Simulation summary

Compound	Space group	Method	Magnetic moment per atom [Bohr magnetons per atom]
Nb2NiOs5	Cmcm	r2SCAN	0.0
MnNi₂Ir	P4/mmm, no. 123	r2SCAN	1.2
iodide of Millon's base (Hg₂NI)	-	r²SCAN+D4	0.0
La₂MnCo₃Si₄	C222, no. 21	r2SCAN	0.1